DFT results

1. P4SY5 in I4/m: r2SCAN+rVV10, for its lowest face E_surf 0.96 J/m², electron work function 3.33 eV
2. BaBe2N2 in I4/mcm: r2SCAN, for its lowest face E_surf 0.84 J/m², ionization potential of the surface 1.23 eV
3. Ba3SiO5 in I4/mcm: r2SCAN+rVV10, for its lowest face E_surf 0.95 J/m², ionization potential of the surface 3.48 eV
4. Hf3Al4C6 in R-3m: r2SCAN, for its lowest face E_surf 1.17 J/m², electron work function 4.15 eV
5. TiPt8 in I4/mmm: r2SCAN, for its lowest face E_surf 1.86 J/m², electron work function 5.41 eV
6. Pt8RbSr3 in R3m: r2SCAN, for its lowest face E_surf 0.80 J/m², electron work function 2.26 eV
7. AlGeSe in R-3m: r2SCAN+rVV10, for its lowest face E_surf 0.12 J/m², ionization potential of the surface 4.56 eV
8. C5Ta2Zr4 in C2/m: r2SCAN, for its lowest face E_surf 1.90 J/m², electron work function 3.43 eV
9. HoCoGa3Ge in I4mm: r2SCAN+rVV10, for its lowest face E_surf 1.07 J/m², electron work function 3.46 eV
10. AlC3Zr4 in P63/mmc: r2SCAN, for its lowest face E_surf 1.91 J/m², electron work function 3.33 eV
11. Al3C4Zr2 in P63/mmc: r2SCAN, for its lowest face E_surf 1.71 J/m², electron work function 3.59 eV
12. Cu2ZrTe3 in C2/m: r2SCAN+rVV10, for its lowest face E_surf 0.33 J/m², ionization potential of the surface 4.72 eV